Computed values

| crystal | space group | case | method | remark | result |
|---|---|---|---|---|---|
| monoclinic HfO$_2$ | - | Na-for-Hf substitution, -2 charge state, S = 1/2, symmetry close to C1 | DD-PBE0 on HSE06 geometries | this charge is never the stable one | sum of Hf atomic spin populations -0.02 electrons; sum of Na atomic spin populations 0.01 electrons; sum of O atomic spin populations 1.01 electrons |
| hafnon (HfO$_4$Si) | - | P-for-Si substitution, 0 charge state, S = 1/2, symmetry close to C2 | PBEsol on HSE06 geometries | this charge is never the stable one | sum of Hf atomic spin populations 0.07 electrons; sum of O atomic spin populations 0.48 electrons; sum of P atomic spin populations 0.44 electrons; sum of Si atomic spin populations 0.01 electrons |
| HfZrO4 | Pc | vacancy of O, polar orthorhombic phase, Hf and Zr in alternate (001) planes, charge -1, spin 1/2, on the O site with 2 Hf and 2 Zr at a mean 2.19 Å, about C1 symmetry | HSE06 | - | sum of Hf atomic spin populations 0.21 electrons; sum of O atomic spin populations 0.28 electrons; sum of Zr atomic spin populations 0.51 electrons |